First-principles data

rVV10 run on Ge2Ga2Te5 (P-3m1) finished: lowest zone-center optical phonon frequency (negative if imaginary) = -60.64 cm-1
PW91 run on IrCu (P4/mmm) finished: lowest zone-center optical phonon frequency (negative if imaginary) = 156.1 cm-1